DFT results

LiSbTe₂ in R3̄m
functional: DFT-PBEsol
lowest optical phonon frequency at Γ (imaginary shown as negative): 74.18 cm-1

PtNiSi in F4̄3m
functional: DFT-PBEsol
atomic volume: 14 Å³/atom

wurtzite SiGe in P63mc
functional: DFT-PBE
atomic volume: 22 Å³/atom

rutile GeO₂, relaxed from the Pnnm structure
functional: PBE+D3
relative energy (rutile phase = 0): 0.000 meV per atom